First-principles data

gas-phase reaction Ge(C5Me5)2 → Ge(C5Me5) + C5Me5 | PBE0-D3(BJ) | shortest Ge-C separation between the reactant's central atom and its leaving ligand 2.410 angstrom | maximum Ge–C bond distance to the dissociating ligand in the undissociated reactant 2.622 angstrom | total Wiberg-Mayer bond order to the leaving ligand 1.05 | sum of Bader atomic charges over the leaving ligand in the reactant -0.42 e | vertical electronic dissociation energy (unrelaxed fragments) 300 kJ mol⁻¹
gas-phase reaction GeCpCl3 → GeCl3 + Cp | PBE0-D3(BJ) | shortest Ge-C separation between the reactant's central atom and its leaving ligand 1.958 angstrom | maximum Ge–C bond distance to the dissociating ligand in the undissociated reactant 3.584 angstrom | total Wiberg-Mayer bond order to the leaving ligand 0.91 | relaxed force constant of the bond that breaks 224 N/m | sum of Bader atomic charges over the leaving ligand in the reactant -0.24 e | vertical electronic dissociation energy (unrelaxed fragments) 308 kJ mol⁻¹